Task: estimate the PET-MAD-S 1.6+D3(BJ) (machine-learned potential) result for HfSnO4 (Cmmm) (-1.2% uniaxial strain along [001]).
Answer: frequency of the lowest Γ-point optical mode (negative values denote imaginary frequencies) 103.8 1/cm

Q: What does PBE give for a sheet of Bi2Se3 (+2% biaxial strain in its plane) (remark: without LO-TO splitting)?
A: The highest optical phonon frequency at Γ is 166 1/cm.

Q: What does LDA give for TiCo (P4/mmm, No. 123) (at 9 GPa)?
A: The net magnetization is 0.00 Bohr magnetons per atom.

Task: estimate the rigid-ion Morse (force field) result for Zr₃GeO₈ (Pmm2, No. 25) (remark: doubtful: it relaxed to a cell whose proportions differ from the given one's by over 8%).
Answer: frequency of the lowest Γ-point optical mode (negative values denote imaginary frequencies) 101.3 1/cm

Q: What does PET-OMAD-S (machine-learned potential) give for CuPt-ordered In₀.₅Ga₀.₅Sb (remark: without LO-TO splitting)?
A: The highest optical phonon frequency at Γ is 201 1/cm.

Task: estimate the SevenNet-l3i5 (machine-learned potential) result for Au₅PdSn₂ (Pmm2, No. 25) (remark: doubtful: it relaxed to a cell whose proportions differ from the given one's by over 8%).
Answer: ΔHf -0.13 eV atom⁻¹

Q: What does PET-MAD-S 1.6 (machine-learned potential) give for BAlN₂ (P4̄m2, No. 115)?
A: The C44 is 218.9 GPa.

Task: estimate the PBE0 result for fluorite-type magnesium fluoride.
Answer: theoretical direct band gap 9.799 eV
When MgF2 (P42/mnm) is measured, the optical gap is 11.8 eV (single crystal, approximate one-photon absorption edge).

Task: estimate the PBE+U result for La₂MnIrO₆ double perovskite.
Answer: cell length a 5.617 angstrom, length of lattice vector b 5.852 angstrom, cell parameter along the c axis 9.761 angstrom and cell angle beta (conventional cell) 124.9 degrees

Task: estimate the PET-OMat-S+D3(BJ) (machine-learned potential) result for ordered In₀.₇₅Ga₀.₂₅Se (P3m1, No. 156) (-2% biaxial strain in the (0001) plane).
Answer: volume 27.4 Å3/atom

Q: What does r2SCAN give for GaAl₅P₃As₃ (P3m1, No. 156) (+2% biaxial strain in the (0001) plane)?
A: The static k value is 10.5.

Q: What does optB88-vdW give for ordered MgS₀.₆Se₀.₄ (R3m, No. 160)?
A: The volume is 24.8 Å3/atom.